DFT results

- (100)-oriented Sr2ZnNAs surface in P21/m, No. 11, thickness t = 6.5 Å: DFT-HSE06 surface energy 0.58 J/m2
- (100)-oriented NdNi2P2 surface in I4/mmm, No. 139, thickness t = 3.9 Å: SevenNet-0 (machine-learned potential) surface energy 1.23 J/m2
- (001)-oriented K2Ag2GeS4 surface in Fddd, No. 70, thickness t = 20.7 Å: DFT-PBEsol electron affinity 3.11 eV
- SrMoO4 (strontium molybdate) in Cmcm, No. 63, (100) slab, thickness t = 7.6 Å: DFT-HSE06 surface energy 0.21 J/m2
- MgMnHfSe4 in Imma, No. 74, neutral Mn vacancy defect, 28-site supercell: DFT-r2SCAN spin polarisation near the Fermi level 31.28 %, net spin moment of the cell 5.003 μB, largest spin moment on one atom 4.315 μB
- La2NiN2 in I4/mmm, No. 139, neutral N vacancy defect, pure-element reservoirs, 25-atom supercell: SevenNet-l3i5 (machine-learned potential) formation energy 2.78 eV
- ZnGeO3 (zinc metagermanate) in Ibam, No. 72: DFT-r2SCAN volume 13.3 Å³/atom
- (010)-oriented AgBi2Se3Cl surface in P21/m, No. 11, thickness t = 10.2 Å: DFT-r2SCAN (remark: doubtful: it includes the strain energy of another functional's geometry) surface energy 0.42 J/m2
- HfZrVTe2Se4 in P1: r²SCAN+D3(BJ) density 6.408 g/cm³, mean distance to the nearest neighbour 2.628 Å, lattice constant a 6.455 Å, lattice constant b 6.460 Å, lattice constant c 7.311 Å, mean distance from Te to its 3 nearest neighbours 2.844 Å
- InSiS3 in P-31m, No. 162: HSE06+D3 shear modulus (Hill average) 15.80 GPa, Young's modulus (Hill average) 40.07 GPa, elastic constant C11 123.9 GPa, elastic constant C12 37.50 GPa, elastic constant C13 4.18 GPa, elastic constant C33 20.41 GPa
- Ge2Te in P21/m, No. 11: DFT (LDA) calculated band gap 0.00 eV
- Cr23C6 in Fm-3m, No. 225, B replacing C, 1-in-6 replacement: DFT-r2SCAN lattice constant a 10.51 Å, mean distance from the doped site to its 8 nearest neighbours 2.128 Å, change in volume per atom 0.685 %
- SrBi2Al2O7 in R32, No. 155, Si replacing Bi, 1-in-8 replacement: optB88-vdW net spin moment of the cell 1 μB, largest spin moment on one atom 0.612 μB
- (100)-oriented MgCd2SSe2 surface in Immm, No. 71, thickness t = 7.8 Å: DFT-PBEsol calculated band gap 0.33 eV
- Ba3Pd7In2 in C2/m, (100) surface, 4.7 Å film: DFT-r2SCAN mean distance to the nearest neighbour 2.826 Å, distance between the film's outermost nuclei 3.556 Å, shortest distance between two atoms 2.675 Å
- Sc3In3Ga2N8 in Cm, neutral Ga-on-In antisite (site 3 of 3), 48-atom cell: DFT-r2SCAN calculated widest gap near the Fermi level 1.772 eV, calculated gap between filled and empty levels 1.772 eV
- (110)-oriented RbAgC2 surface in P4/mmm, No. 123, thickness t = 15.8 Å: DFT-PBEsol electron affinity 2.64 eV
- (100)-oriented CaPd2GeSi surface in I4mm, No. 107, thickness t = 4.2 Å: HSEsol+SOC work function 4.00 eV
- LaAg3Al in I4mm, In substituting for Al, 1 in 5: DFT-r2SCAN density of states within about 0.4 eV of the Fermi level 0.686 states/eV per atom
- ordered In0.8Ga0.2P in I-4, No. 82, neutral H interstitial, 30-site supercell: DFT-r2SCAN largest shift of a host atom 0.499 Å
- Ga3AlP3Sb in R3m, (11-20) surface, 7.9 Å film: PBEsol+D3(BJ) electron affinity 4.04 eV
- Hf12IrPt3 in Fm-3, No. 202: PET-MAD-S 1.6 (machine-learned potential) volume 19.4 Å³/atom
- Pt3In7 in Im-3m, No. 229, Li replacing In (4-fold site), 1-in-28 replacement: DFT-r2SCAN density of states within about 0.4 eV of the Fermi level 0.263 states/eV per atom
- La2Si2O7 (lanthanum disilicate) in P43212, No. 96: DFT-HSE06 calculated band gap 6.24 eV